A Na(i) center in ordered Ga0.25Al0.75P [P-43m] (an ordered alloy) was studied in r2SCAN with HSE06 band edges + a hydrogenic model with r2SCAN's band mass (remark: a lower state may be missing), where its transition level above valence band (+1/0) equals 2.16 eV and its transition level below conduction band (+1/0) equals 0.15 eV.